Calculated properties

compound; case; functional; result
gaseous SiFClBr; name: bromochlorofluorosilyl radical; ωB97M-V//ωB97X-D3(BJ); "Si 3s weight in the excess-electron MO of the relaxed anion 33 %; Si 3p weight in the excess-electron MO of the relaxed anion 27 %; Br 4p weight in the excess-electron MO of the relaxed anion 20 %; Cl 3p weight in the excess-electron MO of the relaxed anion 12 %; F 2p weight in the excess-electron MO of the relaxed anion 5 %; RMS radius of the excess-electron orbital in the relaxed anion 2.0 Å"
gaseous SiOClBr; name: bromochlorooxosilicon; ωB97M-V//ωB97X-D3(BJ); "Si 3s weight in the excess-electron MO of the relaxed anion 28 %; Si 3p weight in the excess-electron MO of the relaxed anion 23 %; O 2p weight in the excess-electron MO of the relaxed anion 18 %; Br 4p weight in the excess-electron MO of the relaxed anion 14 %; Cl 3p weight in the excess-electron MO of the relaxed anion 10 %; proportion of the added electron's orbital lying outside the occupied shells of the free atoms at the optimized anion geometry 7 %"
gaseous SiF3Cl; name: chlorotrifluorosilane; ωB97M-V//ωB97X-D3(BJ); "Si 3s weight in the excess-electron MO of the relaxed anion 35 %; Si 3p weight in the excess-electron MO of the relaxed anion 23 %; Cl 3p weight in the excess-electron MO of the relaxed anion 20 %; F 2p weight in the excess-electron MO of the relaxed anion 13 %; proportion of the added electron's orbital lying outside the occupied shells of the free atoms at the optimized anion geometry 8 %; RMS radius of the excess-electron orbital in the relaxed anion 1.9 Å"